Computed values

Sc2NiIr3Si4 [P-4m2, #115] / DFT-r2SCAN / avg. Bader charge (Sc) 1.68 e / avg. Bader charge (Ni) -0.28 e / avg. Bader charge (Ir) -2.56 e / avg. Bader charge (Si) 1.15 e
RbLiHfF6 [P-31c, #163] / DFT-r2SCAN / avg. Bader charge (Rb) 0.94 e / avg. Bader charge (Li) 0.92 e / avg. Bader charge (Hf) 2.89 e / avg. Bader charge (F) -0.79 e
MnFe3 [Imm2, #44] / DFT-r2SCAN / avg. Bader charge (Mn) 0.21 e / avg. Bader charge (Fe) -0.07 e
HfNbAl6 [P4/mmm] / DFT-r2SCAN / avg. Bader charge (Hf) 0.69 e / avg. Bader charge (Nb) -0.43 e / avg. Bader charge (Al) -0.04 e
SrZnFe(PO4)2 [P-1, #2] / r2SCAN+U / avg. Bader charge (Sr) 1.71 e / avg. Bader charge (Zn) 1.41 e / avg. Bader charge (Fe) 1.52 e / avg. Bader charge (P) 3.87 e / avg. Bader charge (O) -1.55 e
C5H5Br5 [P21/c, #14] / r2SCAN+rVV10 / avg. Bader charge (C) 0.00 e / avg. Bader charge (H) 0.12 e / avg. Bader charge (Br) -0.12 e
Zr2Ga2Al [P4/mbm, #127] / DFT-r2SCAN / avg. Bader charge (Zr) 1.33 e / avg. Bader charge (Ga) -1.70 e / avg. Bader charge (Al) 0.75 e
PtSi64 [P-43m] / DFT-r2SCAN / avg. Bader charge (Pt) -0.89 e / avg. Bader charge (Si) 0.01 e